First-principles data

## (001) LaZn₂InAl surface (I-4m2, No. 119), top layer half a layer of Zn, then La and, on the other side, top layer half a layer of Zn, then InAl
r2SCAN meta-GGA results
γ_avg: 1.49 J m-2
average isotropic surface stress (positive = tensile): 0.9 N/m